DFT results

crystal & system & theory & d$_{min}$(Gd–O), q = 0 [Å] & off-center distance of the Gd dopant, charge state 0 [Å] & d$_{min}$(Gd–O), q = -1 [Å] & off-center distance of the Gd dopant, charge state -1 [Å] & d$_{min}$(Gd–O), q = -2 [Å] & off-center distance of the Gd dopant, charge state -2 [Å] \\
\hline
B-Ta$_2$O$_5$ & Gd incorporated on the Ta sublattice ($\mathrm{Gd_{Ta}}$) & r²SCAN & 2.11 & 0.39 & 2.14 & 0.16 & 2.12 & 0.13 \\